Computed values

According to HISS + transition-state theory with r2SCAN prefactors, interstitial H in amorphous In-Ga oxide (In:Ga = 1:2) (180-atom sample no. 5) (remark: a learned potential made the glass; the activation energy is too high, to judge by measurements) has a log10 of the diffusivity's Arrhenius prefactor in cm²/s (charge +1, 100 to 400 °C) of -0.8.
According to HSE06 + transition-state theory with r2SCAN prefactors, interstitial H in non-crystalline Ga-Zn oxide of metal ratio Ga:Zn = 1:1 (162-atom sample no. 1) (remark: a learned potential made the glass; the activation energy is too high, to judge by measurements) has a log10 of the diffusivity's Arrhenius prefactor in cm²/s (charge +1, 100 to 400 °C) of -0.8.
At the HSE06 (relaxed in HSE06) + transition-state theory with r2SCAN prefactors level, V_O in amorphous In-Ga-Zn-O (In:Ga:Zn = 3:1:2 at. ratio) (168-atom sample no. 4) (remark: a learned potential made the glass; not checked against measurements; corrected for the glass's own relaxation) shows a log10 of the diffusivity's Arrhenius prefactor in cm²/s (charge +2, 100 to 400 °C) of -0.1.
According to DD-PBE0 + transition-state theory with r2SCAN prefactors, interstitial H in amorphous In-Ga-Zn oxide (In:Ga:Zn = 2:1:1) (171-atom sample no. 4) (remark: a learned potential made the glass; the activation energy is too high, to judge by measurements) has a log10 of the diffusivity's Arrhenius prefactor in cm²/s (charge +1, 100 to 400 °C) of -2.7.
At the DD-PBE0 + transition-state theory with r2SCAN prefactors level, V_O defect in amorphous In-Zn oxide, In/Zn = 1/1 (162-atom sample no. 5) (remark: a learned potential made the glass; not checked against measurements; corrected for the glass's own relaxation) shows a log10 of the diffusivity's Arrhenius prefactor in cm²/s (charge +2, 100 to 400 °C) of -2.4.